Computed values

## Mo((CH3)3CN)2(N(CH3)2)2 adsorbed on Si-terminated tetragonal MoSi2(112) precovered with 4.8 CH3 per nm², lateral cell area: 1.65 nm²
rev-vdW-DF2 results
net Bader charge of the adsorbate: 0.00 e
change in surface work function after adsorption: -0.08 eV
largest harmonic frequency of the adsorbed species: 3045 cm⁻¹

## EtOH adsorbed on α-cristobalite SiO2(101) with 4.9 NH2 per nm², coverage 0.61 per nm², intact
r2SCAN+rVV10 results
remark: the surface is metastable, as it has a lower form
net Bader charge of the adsorbate: -0.03 e
adsorption-induced vacuum level shift: 0.39 eV

## H2(ads) on (Al,Ir)-terminated IrAl(110) with CH3(ads) already present at 8.8 nm⁻², lateral cell area: 1.02 nm²
rev-vdW-DF2 results
net Bader charge of the adsorbate: 0.00 e
change in surface work function after adsorption: -0.01 eV
largest harmonic frequency of the adsorbed species: 4280 cm⁻¹

## Sn(NMe2)4 adsorbed on amorphous HfO2 with 6.7 F per nm², intact molecule, surface coverage 0.84 nm^-2
r2SCAN+rVV10 results
remark: one small patch, and a learned potential made the glass; the surface is metastable, as it has a lower form
net Bader charge of the adsorbate: 0.18 e
adsorption-induced vacuum level shift: -1.35 eV

## atomic H adsorbed on Al/Sc-terminated Al3Sc(111) precovered with 10.3 H per nm², 2.03 nm² cell
rev-vdW-DF2 results
net Bader charge of the adsorbate: -0.74 e
change in surface work function after adsorption: 0.03 eV
largest harmonic frequency of the adsorbed species: 1311 cm⁻¹

## Al(CH3)2 on Al-terminated theta-phase CuAl2(001) with a preadsorbed iodine density of 6.8 × 10¹⁴ atoms/cm², lateral cell area: 1.46 nm²
rev-vdW-DF2 results
net Bader charge of the adsorbate: 0.74 e
change in surface work function after adsorption: -0.24 eV
largest harmonic frequency of the adsorbed species: 3019 cm⁻¹

## Mo(CO)6/fluorinated rutile-TiO2(110) (F_t 5.2 nm⁻², F_br 5.2 nm⁻²), intact molecule, surface coverage 0.87 nm^-2
r2SCAN+rVV10 results
remark: the gap nearly closes, so it's sensitive to the cell and method; the surface is metastable, as it has a lower form
net Bader charge of the adsorbate: 0.10 e
adsorption-induced vacuum level shift: -0.35 eV

## Ru(CH2CHCH2)2(cod) adsorbed on Ru(0001) precovered with 10.1 H per nm², 1.59 nm² cell, cod: 1,5-cyclooctadiene
rev-vdW-DF2 results
remark: the search may have missed a lower arrangement of the layer
net Bader charge of the adsorbate: 0.11 e
change in surface work function after adsorption: -1.23 eV
largest harmonic frequency of the adsorbed species: 3119 cm⁻¹

## Al(CH3)3 adsorbed on Rh(211) precovered with 5.6 Al per nm², 1.07 nm² cell
rev-vdW-DF2 results
remark: a pose with a barely broken bond is lower; an adsorbed state may be short-lived; it may split as it lands
net Bader charge of the adsorbate: 0.50 e
change in surface work function after adsorption: -0.39 eV
largest harmonic frequency of the adsorbed species: 3009 cm⁻¹

## Ir(cyclo[CH2CH2CHCHCH2CHCHCH])(MeCp) adsorbed on Ir(100)
rev-vdW-DF2 results
remark: an adsorbate's ring lies on the surface, and has nearly left its metal; close to its periodic image, so may depend on the cell's size
net Bader charge of the adsorbate: -0.29 e
adsorbate-induced work function change, one adsorbate per 1.86 nm²: -1.36 eV
largest harmonic frequency of the adsorbed species: 3039 cm⁻¹

## Ta(NMe2)5 adsorbed on bare GaAs(110), coverage 0.74 per nm², intact
r2SCAN+rVV10 results
net Bader charge of the adsorbate: 0.01 e
adsorption-induced vacuum level shift: -1.17 eV

## Ti(C6H6)2* on Si-terminated C54-TiSi2(111) precovered by H* at 13.2 nm⁻², lateral cell area: 1.82 nm²
rev-vdW-DF2 results
remark: the surface itself rearranges; the layer rearranges into a lower form than its reference; the layer has a lower arrangement that the search missed; the search may have missed a lower arrangement of the layer; may include a further rebuilding of the surface
net Bader charge of the adsorbate: 0.24 e
change in surface work function after adsorption: -0.80 eV
largest harmonic frequency of the adsorbed species: 3127 cm⁻¹

## AlI3/Al-terminated Al3Ti(110) with an Ti precoverage of 17.9 nm⁻², lateral cell area: 1.4 nm²
rev-vdW-DF2 results
remark: the surface itself rearranges; the program warned about an electronic state; an adsorbate has partly split; it may split as it lands
net Bader charge of the adsorbate: -1.57 e
change in surface work function after adsorption: -0.12 eV
largest harmonic frequency of the adsorbed species: 169 cm⁻¹

## O3 adsorbed on bare TaC(100), coverage 0.78 per nm², intact
r2SCAN+rVV10 results
remark: at best metastable, as a reacted form is lower in r2SCAN+rVV10
net Bader charge of the adsorbate: -1.24 e
Φ(with adsorbate) − Φ(without adsorbate): 0.69 eV

## additional H atom adsorbed on the Si-terminated (10-12) surface of TaSi2 carrying 15.7 preadsorbed H per nm², lateral cell area: 1.53 nm²
rev-vdW-DF2 results
remark: the surface itself rearranges; the layer has a lower arrangement that the search missed; the search may have missed a lower arrangement of the layer
net Bader charge of the adsorbate: -0.60 e
change in surface work function after adsorption: -0.09 eV
largest harmonic frequency of the adsorbed species: 1627 cm⁻¹

## SiH3/Si-terminated NbSi2(10-12) with an F precoverage of 16.3 nm⁻², lateral cell area: 1.53 nm²
rev-vdW-DF2 results
remark: the surface itself rearranges; the layer rearranges into a higher form than its reference, and a lower one may exist; the layer has a lower arrangement that the search missed; may include a further rebuilding of the surface
net Bader charge of the adsorbate: 0.39 e
change in surface work function after adsorption: -0.18 eV
largest harmonic frequency of the adsorbed species: 2236 cm⁻¹